Calculated properties

At the PBE+D3(BJ) level, a neutral tellurium vacancy (site 2 of 2) in Te in C2 (in-plane strain: -2% biaxial, plane: (11-20), cell size: 24 atoms, μ_i = μ_i(pure element)) shows a formation energy of 0.96 eV.

At the PBEsol level, the neutral hafnium self-interstitial in Y2HfSiO7 in Cm (33-atom supercell, referenced to the pure elements) shows a formation energy of 4.30 eV.

According to LDA, a neutral bismuth-site vacancy in BiInH6 in P4/mmm (32-atom supercell, referenced to the pure elements) (remark: doubtful: it includes the strain energy of another functional's geometry) has a formation energy of 1.70 eV.

According to PBE+D3, a neutral chlorine-site vacancy (3-fold site) in BaCl2 in Pnma (24-atom supercell, Cl-rich conditions) (remark: doubtful: it includes the strain energy of another functional's geometry) has a formation energy of 5.83 eV.

According to PET-MAD-S 1.6 (machine-learned potential), a neutral phosphorus-site vacancy in ordered NaReAs0.5P0.5 in P4mm (in-plane strain: +3% biaxial, plane: (001), cell size: 24 atoms, μ_i = μ_i(pure element)) has a formation energy of 3.34 eV.

According to MACE-MPA-0 (machine-learned potential), a neutral nitrogen-site vacancy (site 5 of 8) in ordered Si1.5Ge1.5N4 in Pm (28-atom supercell, referenced to the pure elements) has a formation energy of 2.10 eV.

At the SevenNet-l3i5 (machine-learned potential) level, a neutral H interstitial in CuAu-ordered Ga2PAs in P-4m2 (32-atom cell, from the pure elements) shows a formation energy of 0.78 eV.

According to LDA, a neutral Cr-on-Mo antisite in MoCr2Si6 in C222 (36-atom cell, from the pure elements) (remark: doubtful: it includes the strain energy of another functional's geometry) has a formation energy of 0.38 eV.

At the r2SCAN level, a neutral interstitial carbon atom in Li in Fm-3m (36-atom supercell, referenced to the pure elements) shows a formation energy of 1.70 eV.

At the r2SCAN level, a neutral C vacancy (site 5 of 6) in SnSi7C6Ge2 in Pm (32-atom cell, from the pure elements) shows a formation energy of 2.17 eV.

At the PBE+D3 level, the neutral germanium self-interstitial in ZnGeO3 ilmenite (40-atom supercell, referenced to the pure elements) (remark: doubtful: it includes the strain energy of another functional's geometry) shows a formation energy of 5.22 eV.

According to PBE, a neutral oxygen-site vacancy (3-fold site) in ordered In0.5Ga0.5AlO3 in R3 (40-atom supercell, referenced to the pure elements) (remark: doubtful: it includes the strain energy of another functional's geometry) has a formation energy of 4.85 eV.

According to r2SCAN, a neutral sulfur-site vacancy (site 3 of 7) in ordered SnS1.75Se0.25 in P1 (24-atom supercell, referenced to the pure elements) (remark: doubtful: it includes the strain energy of another functional's geometry) has a formation energy of 1.83 eV.

According to PBE, a neutral oxygen-site vacancy (site 1 of 4) in orthorhombic LiTiPO5 (32-atom supercell, referenced to the pure elements) (remark: doubtful: it includes the strain energy of another functional's geometry) has a formation energy of 4.14 eV.

According to PBE+D3(BJ), neutral antisite molybdenum on the rhenium sublattice in MoReS3Se in P3m1 (24-atom supercell, referenced to the pure elements) (remark: doubtful: the reference from which the result counts may be unsound) has a formation energy of -2.12 eV.

At the PET-OMat-S (machine-learned potential) level, a neutral phosphorus-site vacancy (next to 2 Al and 2 Ga) in ordered Ga0.8Al0.2P in Imm2 (30-atom supercell, referenced to the pure elements) shows a formation energy of 3.46 eV.